{"compound": "PbSi₃CGe₃", "space_group": "Pmm2, #25", "system": "+2% (100) biaxial strain", "method": "DFT (PBEsol)", "density of states within about 0.2 eV of the Fermi energy [states/eV per atom]": 0.216, "energy relative to the unstrained structure [meV atom⁻¹]": 7.964, "average in-plane stress (σxx + σyy)/2 (tensile > 0) [GPa]": 3.269}
{"compound": "SbBN₂", "space_group": "P6̄m2, #187", "system": "lattice parameters set to AlBN₂ values", "method": "rev-vdW-DF2", "density of states within about 0.2 eV of the Fermi energy [states/eV per atom]": 0.470, "average Fermi velocity [10⁵ m/s]": 4.082}
{"compound": "Sn₂Cu₃Sb₂", "space_group": "Cm, #8", "method": "LAK", "density of states within about 0.2 eV of the Fermi energy [states/eV per atom]": 0.336}
{"compound": "TaTiBa₂O₆", "space_group": "P4/mmm, #123", "method": "PBE+rVV10L", "density of states within about 0.2 eV of the Fermi energy [states/eV per atom]": 0.235}
{"compound": "Cr (chromium metal)", "space_group": "Im3̄m, #229", "method": "r2SCAN meta-GGA", "density of states within about 0.2 eV of the Fermi energy [states/eV per atom]": 0.609, "average Fermi velocity [10⁵ m/s]": 5.673, "intraband plasma frequency ωp (isotropic average) [eV]": 7.213, "mean ρ0 × λ over crystal directions [10⁻¹⁶ Ω m²]": 6.101}
{"compound": "MoW₇", "space_group": "P4̄m2, #115", "system": "-0.8% strain applied along the [001] axis", "method": "DFT (PBEsol)", "density of states within about 0.2 eV of the Fermi energy [states/eV per atom]": 0.336}
{"compound": "alpha′-Ag3In", "space_group": "Pm-3m", "system": "+1.5% biaxial strain in the (110) plane", "method": "DFT (PBEsol)", "density of states within about 0.2 eV of the Fermi energy [states/eV per atom]": 0.291, "average Fermi velocity [10⁵ m/s]": 12.24, "energy relative to the unstrained structure [meV atom⁻¹]": 4.205, "average in-plane stress (σxx + σyy)/2 (tensile > 0) [GPa]": 2.429}
{"compound": "Ni2CuSn", "space_group": "Fm-3m", "method": "WC", "density of states within about 0.2 eV of the Fermi energy [states/eV per atom]": 0.539, "average Fermi velocity [10⁵ m/s]": 6.231}
{"compound": "BAs (boron arsenide)", "space_group": "Fm3̄m, #225", "method": "GFN1-xTB (tight binding)", "density of states within about 0.2 eV of the Fermi energy [states/eV per atom]": 0.369, "average Fermi velocity [10⁵ m/s]": 11.12, "E − EZB [meV atom⁻¹]": 905.4}
{"compound": "Ag₂La", "space_group": "P6/mmm, #191", "method": "MS2", "density of states within about 0.2 eV of the Fermi energy [states/eV per atom]": 0.825}
{"compound": "WNbS₂Se₂", "system": "2D slab, +0.8% equibiaxial in-plane strain", "method": "revPBE", "density of states within about 0.2 eV of the Fermi energy [states/eV per atom]": 0.489}
{"compound": "Sn₂AlCuO₆", "space_group": "R3, #146", "method": "LDA+U", "remark": "doubtful", "density of states within about 0.2 eV of the Fermi energy [states/eV per atom]": 0.068}